Calculated properties

r2SCAN+rVV10 gives a free-standing (110) film of 4 cation layers cut from rutile (P42/mnm) SnO2 (bare) (remark: not checked against measurements) a surface stress σ_s parallel to the 3.20 Å side of the cell (+ tensile, − compressive) of 3.10 N/m, a τ_⊥ (surface stress normal to the 3.20 Å cell edge, tension positive) of -0.79 N/m and a magnitude of the shear component of the surface stress along the 3.20 Å axis of 0.00 N/m.